DFT results

Task: estimate the r2SCAN+rVV10 result for Ca5PuTe6 [#12].
Answer: formation energy -1.8 eV/atom

Q: What does DFT-r2SCAN give for Hf2ZrO [#9]?
A: The formation energy is -1.5 eV/atom.

Task: estimate the DFT-r2SCAN result for ZrTiPdIn [P4mm].
Answer: formation energy -0.4 eV/atom

Task: estimate the DFT-r2SCAN result for CdIr2F12 [C2/c].
Answer: formation energy -1.8 eV/atom

Task: estimate the DFT-r2SCAN result for La2NiGe [#11].
Answer: formation energy -0.6 eV/atom

Task: estimate the DFT-r2SCAN result for NbW2 [P-3m1].
Answer: formation energy -0.1 eV/atom

Q: What does r2SCAN+rVV10 give for K3Bi2PuSe6 [#12]?
A: The formation energy is -1.2 eV/atom.

Task: estimate the DFT-r2SCAN result for Hf2AuB2 [#65].
Answer: formation energy -0.8 eV/atom

Q: What does DFT-r2SCAN give for Sc3Co2Ge7 [#65]?
A: The formation energy is -0.4 eV/atom.

Q: What does DFT-r2SCAN give for Cu8GaGe2 [#71]?
A: The formation energy is 0.0 eV/atom.

Task: estimate the r2SCAN+rVV10 result for C12H11N5O [#4].
Answer: formation energy 0.0 eV/atom

Task: estimate the r2SCAN+rVV10 result for C15H18O3 [#5].
Answer: formation energy -0.2 eV/atom

Q: What does DFT-r2SCAN give for Ca2MgRh3As4 [#115]?
A: The formation energy is -0.8 eV/atom.

Q: What does DFT-r2SCAN give for Ta2NbFe9 [#166]?
A: The formation energy is 0.0 eV/atom.

Task: estimate the DFT-r2SCAN result for Pd8Zn2Bi [#12].
Answer: formation energy -0.3 eV/atom

Q: What does DFT-r2SCAN give for Hf2Cr2Si2C [#12]?
A: The formation energy is -0.5 eV/atom.

Task: estimate the DFT-r2SCAN result for Th5AsS4 [#71].
Answer: formation energy -1.9 eV/atom

Task: estimate the DFT-r2SCAN result for RuZn3 [Pm-3m].
Answer: formation energy -0.2 eV/atom

Task: estimate the DFT-r2SCAN result for Tm3Ir4Ge13 [Pm-3n].
Answer: formation energy -0.5 eV/atom

Q: What does DFT-r2SCAN give for LaFeRuP2 [I-4m2]?
A: The formation energy is -1.0 eV/atom.

Task: estimate the r2SCAN+rVV10 result for Fe3(H2)4(PO4)2 [#2].
Answer: formation energy -1.2 eV/atom

Q: What does DFT-r2SCAN give for Pt2Ag7Au2 [#12]?
A: The formation energy is 0.0 eV/atom.

Task: estimate the r2SCAN+rVV10 result for PbGa2I2Br2 [C2/m].
Answer: formation energy -0.6 eV/atom

Q: What does r2SCAN+U give for Li2ZnCoF6 [#146]?
A: The formation energy is -2.8 eV/atom.